Ga3AlN2P2 (P3m1), C substituting for N (next to 3 Al and 1 Ga), 1 in 8
functional: PBEsol
length of lattice vector a: 3.457 angstrom
unit-cell parameter c: 11.79 angstrom
mean dopant–neighbour distance over the 4 closest atoms: 2.012 angstrom
ΔV_atom/V_atom: -0.169 %

LaGd3O6 (lanthanum gadolinium oxide) (Pm), N_O (site 1 of 6), 1 in every 18 substituted
functional: PBE
length of lattice vector a: 6.020 angstrom
lattice parameter b: 3.790 angstrom
unit-cell parameter c: 6.614 angstrom
mean dopant–neighbour distance over the 12 closest atoms: 2.862 angstrom
ΔV_atom/V_atom: 0.506 %